We ran HSE06 on the (110) facet of LaRhGe (space group I41md) (thickness t = 7.6 Å) (remark: doubtful: it includes the strain energy of another functional's geometry) and found that its surface energy per unit area is 1.14 J/m^2.

When a neutral phosphorus vacancy defect (site 6 of 6) in In2Ga2P3As (space group Pm) (pure-element reservoirs, 32-atom supercell) is calculated with r²SCAN, the formation energy E_f is 2.62 eV.

When Pd substituting for Ni in ilmenite NiTiO3 (space group R-3) (1 in 8) is calculated with r²SCAN+rVV10 (remark: not the ground state), the theoretical largest energy gap near the Fermi level is 1.285 eV and the theoretical energy of the lowest unoccupied state relative to the highest occupied state is 1.285 eV.

When the (010) facet of Sc2PtSn (space group P21/m) (thickness t = 8.8 Å) is calculated with r²SCAN+SOC (remark: doubtful: it includes the strain energy of another functional's geometry), the surface energy per unit area is 1.40 J/m^2.

When Sr2SiGeF2 (space group Cm) is calculated with GW (G₀W₀@r²SCAN), the theoretical energy gap is 1.43 eV.

We ran mBEEF on ZrIr2In (space group I4/mmm) and found that its density of states within about 0.4 eV of the Fermi energy is 0.245 states/eV per atom.

We ran r²SCAN on copper incorporated on the manganese sublattice in Mn4Al13Si4 (space group I-4m2) (sublattice concentration 1/8) (remark: doubtful: the cells may be in different spin or electronic states, so their differences needn't come from the stated change) and found that its total magnetic moment per cell is 6.603 μB and its largest local spin magnetic moment μ_spin is 1.676 μB.

We ran PET-OMat-S (machine-learned potential) on palladium incorporated on the hafnium sublattice in 1T-hafnium(IV) telluride (sublattice concentration 1/9) (remark: doubtful: it includes the strain energy of another functional's geometry) and found that its substitutional energy is 2.27 eV.